Task: estimate the r²SCAN result for Pd6Hf5Mg in #71.
Answer: formation energy -0.63 eV/atom

Task: estimate the r²SCAN result for CuIrRhMg3Y3 in #174.
Answer: formation energy -0.53 eV/atom

Task: estimate the r²SCAN result for Ga3Ti3Sc in #176.
Answer: formation energy -0.45 eV/atom

Task: estimate the r²SCAN result for Cr3NiAs4 in P2/m.
Answer: formation energy -0.34 eV/atom

Q: What does r²SCAN give for Mg3Ni4Ge4 in Immm?
A: The formation energy is -0.29 eV/atom.

Task: estimate the r²SCAN result for Ti2NbC3 in Pnma.
Answer: formation energy -0.90 eV/atom

Q: What does r2SCAN+rVV10 give for C5H16Cl2O9P2Zn in P-1?
A: The formation energy is -0.90 eV/atom.

Q: What does r²SCAN give for Ba2SrCaPt in P4/mmm?
A: The formation energy is -0.43 eV/atom.

Task: estimate the r2SCAN+rVV10 result for Y2Se in #164.
Answer: formation energy -1.36 eV/atom

Q: What does r²SCAN give for Al3Ba3N5 in #2?
A: The formation energy is -1.17 eV/atom.

Task: estimate the r²SCAN result for CuNiPdSe4 in Imma.
Answer: formation energy -0.32 eV/atom

Q: What does r2SCAN+rVV10 give for ThAg2Rb2S4 in #12?
A: The formation energy is -1.38 eV/atom.

Task: estimate the r2SCAN+rVV10 result for ThInRbBr6 in #163.
Answer: formation energy -1.68 eV/atom

Q: What does r²SCAN give for RhCmO3 in #62?
A: The formation energy is -2.27 eV/atom.

Q: What does r²SCAN give for Ni4CaSrSi2 in #187?
A: The formation energy is -0.52 eV/atom.

Task: estimate the r²SCAN result for Zn2Pd9Cr in #123.
Answer: formation energy -0.27 eV/atom